First-principles data

formula, symmetry, case, functional, remark, result
TaNbCAs, P-3m1, "Ge_As defect, 1 in every 8 substituted", r²SCAN, -, a-axis length 3.332 Å; cell parameter along the c axis 11.88 Å; average of the 6 shortest interatomic distances from the doping site 2.671 Å; relative change in mean atomic volume -0.080 %
In7Al, Fm-3m, "Cd substituting for In (next to 12 In), 1 in 28", r²SCAN, doubtful, DOS within ~0.4 eV of EF 0.534 states/eV per atom
BaRh₂In, P6₃/mmc, "(10-10) surface, 8.0 Å slab", PBEsol+DMFT, -, largest paramagnetic-state d-shell local moment at long times 0.136 Bohr magnetons; highest instantaneous on-site magnetic moment of the d electrons 1.153 Bohr magnetons; effective mass enhancement 1.197
TiMoC, I4₁md, "(110) surface, 7.5 Å slab", LDA, -, DOS within ~0.2 eV of EF 0.713 states/eV per atom